DFT results

With DFT (r2SCAN), we obtain for TaTi5 (P6/mmm) a computed band gap of 0.00 eV.

Calculations on GaAl4PAs4 (R3m) with DFT (PBEsol) yield an electron effective mass of 0.33 m_e.

Calculations on Ni2CuGa (P4/mmm) (cell parameters taken from Ni2CuSn) with SCAN+rVV10 yield a magnetic moment of 0.00 μB/atom.

With DFT (PBEsol), we obtain for Ir3B2 (Imma) (-1.5% strain along [001], no Poisson relaxation) a density of states within about 0.2 eV of the Fermi level of 0.358 states/eV per atom, an energy relative to the unstrained cell of 5.027 meV/atom and a uniaxial stress, positive in tension of -9.165 GPa.

Calculations on MnZn4Sn (R3m) with DFT (r2SCAN) (remark: doubtful) yield a density of states within about 0.4 eV of the Fermi level of 0.445 states/eV per atom and a largest spin moment on one atom of 4.251 μB.

Calculations on Sc4CoAg3 (P4/mmm) (+2.4% uniaxial strain along [001]) with DFT (PBEsol) yield a lattice constant a of 3.188 Å, a lattice constant c of 14.31 Å, a density of 6.420 g/cm³, a mean distance to the nearest neighbour of 2.847 Å, a shortest distance from Co to its first shell of neighbours of 2.708 Å and a longest distance from Co to its first shell of neighbours of 2.708 Å.

Calculations on Sc4InGaN2 (P-6m2) with DFT (PBEsol) yield a density of states within about 0.2 eV of the Fermi level of 0.524 states/eV per atom, a shear modulus (Hill average) of 76.50 GPa, a Young's modulus (Hill average) of 187.1 GPa, an elastic constant C11 of 223.4 GPa, an elastic constant C12 of 64.51 GPa and an elastic constant C13 of 54.36 GPa.

Calculations on Bi (I4/mmm) with DFT (PBEsol) yield a density of states within about 0.2 eV of the Fermi level of 0.639 states/eV per atom and a mean Fermi velocity of 13.78 10⁵ m/s.

With MACE-MPA-0 (machine-learned potential), we obtain for Cr5Te4 (I4/m) a lowest optical phonon at the zone centre (negative if imaginary) of 71.56 cm⁻¹.

Calculations on Li5NI2 (Immm) with DFT (r2SCAN) yield a formation energy of -1.03 eV/atom.

With rVV10, we obtain for C2Cl4N3As (Cmcm) a volume of 19.7 Å³/atom.

Calculations on Sr2Cu3O5 (Immm) (-1.5% biaxial strain in the (001) plane) with DFT (PBEsol) (remark: doubtful) yield an energy relative to the unstrained cell of 3.875 meV/atom.

Calculations on Ta2Ni12Si7 (P-3) with DFT (r2SCAN) yield a volume of 11.8 Å³/atom.

With PBEsol+DMFT, we obtain for MnCo4Al2Ga (Pmmm) a largest lasting moment of a d shell in the paramagnet of 3.341 μB and a largest instantaneous moment of a d shell of 3.543 μB.

With OFR2, we obtain for MnFeGe (P63/mmc) (at 6 GPa) a volume of 11.5 Å³/atom.

With HSE06+D3(BJ), we obtain for CuAgIrBr6 (R3) (biaxial ε_∥ = -2.4%, (0001) plane) a magnetic moment of 0.11 μB/atom.

Calculations on Rb2KHg3Bi2 (R-3m) with MACE-MPA-0 (machine-learned potential) yield a formation energy of -0.16 eV/atom.

With HSE06+D3(BJ), we obtain for C18H14O2S2 (P-1) a computed smallest direct gap of 1.636 eV.

Calculations on SbGaN2 (P-3m1) with DFT (PBEsol) yield a density of states within about 0.4 eV of the Fermi level of 0.172 states/eV per atom, a shear modulus (Hill average) of 24.10 GPa, a Young's modulus (Hill average) of 63.32 GPa, an elastic constant C11 of 287.2 GPa, an elastic constant C12 of 124.8 GPa and an elastic constant C13 of 8.62 GPa.

Calculations on UAsTe (P4/nmm) (biaxial ε_∥ = +3%, (001) plane) with HISS yield a computed band gap of 0.00 eV. When unstrained UAsTe (UGeTe type, I4/mmm) is measured, the band gap is 0 eV (metallic, no gap).

Calculations on LuIrAl (P-62m) with DFT (r2SCAN) (remark: doubtful: it includes the strain energy of another functional's geometry) yield a formation energy of -1.03 eV/atom.

Calculations on Pd5Ge (C2/m) with WC yield a density of states within about 0.4 eV of the Fermi level of 0.739 states/eV per atom.

With DFT (r2SCAN), we obtain for TiSi2O6 (C2) (+3.6% strain applied along the [010] axis) a volume of 14.8 Å³/atom.

With MACE-MPA-0 (machine-learned potential), we obtain for Zr6GaN (R-3) a bulk modulus of 109 GPa.